First-principles data

Q: What does LDA give for trigonal CaCd$_{2}$P$_{2}$ in P$\bar{3}$m1, trigonal (under biaxial strain of +2.4% in the (0001) plane, other dimensions fixed)?
A: The energy relative to the unstrained cell is 12.69 meV/atom and the mean in-plane stress, positive in tension is 4.006 GPa.

Q: What does PBEsol give for hexagonal KSbZn in P$\bar{6}$m2, hexagonal (biaxial ε$_{∥}$ = +3%, (0001) plane)?
A: The energy relative to the unstrained cell is 17.92 meV/atom and the mean in-plane stress, positive in tension is 2.959 GPa.

Task: estimate the PET-OMat-S (machine-learned potential) result for trigonal AlHSiSr in P3m1, trigonal (biaxial ε$_{∥}$ = -0.75%, (0001) plane).
Answer: energy relative to the unstrained cell 1.035 meV/atom and mean in-plane stress, positive in tension -1.185 GPa

Q: What does WC give for K2Te in Fm-3m (+1% uniaxial strain along [001])?
A: The energy relative to the unstrained cell is 0.277 meV/atom and the uniaxial stress, positive in tension is 0.197 GPa.

Task: estimate the PBEsol result for Ta2NbN3 in R32 (+1.2% biaxial strain in the (0001) plane).
Answer: energy relative to the unstrained cell 7.366 meV/atom and mean in-plane stress, positive in tension 9.284 GPa

Q: What does PET-OMAD-S (machine-learned potential) give for rutile stannic oxide (biaxial ε$_{∥}$ = -3%, (001) plane)?
A: The energy relative to the unstrained cell is 20.41 meV/atom and the mean in-plane stress, positive in tension is -9.266 GPa.

Task: estimate the PBE+D3(BJ) result for beta-Sn in I41/amd (+2.4% biaxial strain in the (001) plane, other dimensions held) (remark: doubtful).
Answer: energy relative to the unstrained cell 11.19 meV/atom

Task: estimate the r2SCAN result for hcp elemental silver in P6$_{3}$/mmc, hexagonal (+3% strain applied along the [1$\bar{1}$00] axis) (remark: doubtful).
Answer: energy relative to the unstrained cell 4.719 meV/atom